First-principles data

Bi2MnRuO8 (Cmmm) by r2SCAN+U -> volume dependence of the magnetic moment, ∂ln m/∂ln V 0.65, hydrostatic bulk modulus 156 GPa
Sm2MnGa6 (Fm-3m) by r2SCAN (remark: 4f moments left out) -> volume dependence of the magnetic moment, ∂ln m/∂ln V 1.08, hydrostatic bulk modulus 80.4 GPa
Hf6Co7Ga16 (Fm-3m) by r2SCAN -> volume dependence of the magnetic moment, ∂ln m/∂ln V 8.66, hydrostatic bulk modulus 132 GPa
Hf3Fe4Al (P4/mmm) by r2SCAN -> volume dependence of the magnetic moment, ∂ln m/∂ln V 1.80, hydrostatic bulk modulus 151 GPa
Mn2SiB2 (Cmmm) by r2SCAN -> volume dependence of the magnetic moment, ∂ln m/∂ln V 2.13, hydrostatic bulk modulus 161 GPa
VMn3Co4 (I4/mmm) by r2SCAN -> volume dependence of the magnetic moment, ∂ln m/∂ln V 0.83, hydrostatic bulk modulus 177 GPa
Zn3Ga2Cr12S24 (I-4m2) by r2SCAN -> volume dependence of the magnetic moment, ∂ln m/∂ln V 0.38, hydrostatic bulk modulus 86.1 GPa
ZrRh4Sn3 (I4/mmm) by r2SCAN -> volume dependence of the magnetic moment, ∂ln m/∂ln V 3.30, hydrostatic bulk modulus 168 GPa
Ca3YMg4 (P4/mmm) by r2SCAN -> volume dependence of the magnetic moment, ∂ln m/∂ln V 0.19, hydrostatic bulk modulus 30.0 GPa
GdV2Al20 (Fd-3m) by r2SCAN -> volume dependence of the magnetic moment, ∂ln m/∂ln V 0.03, hydrostatic bulk modulus 100 GPa
ZrFeRh4Zn2 (P4/mmm) by r2SCAN -> volume dependence of the magnetic moment, ∂ln m/∂ln V 0.44, hydrostatic bulk modulus 199 GPa
SrCa7Mn6Ti2O23 (P1) by r2SCAN+U -> volume dependence of the magnetic moment, ∂ln m/∂ln V 0.46, hydrostatic bulk modulus 169 GPa